Simulation summary

Task: estimate the PBEsol ΔSCF on r2SCAN+rVV10 geometries result for a surface Hf atom (bonded to 6 O, and to N of the adsorbate; 3.3 Å below the adsorbate-free surface's top heavy atom) beside intact adsorbed NF3 on amorphous HfO2 with 6.7 OH per nm² (coverage 0.84 per nm²) (remark: its lab check passed, but had no case like this; one small patch, and a learned potential made the glass; less sure for a transition metal in a compound).
Answer: EB(Hf 4f7/2) − EB(substrate Hf 4f7/2) 0.25 eV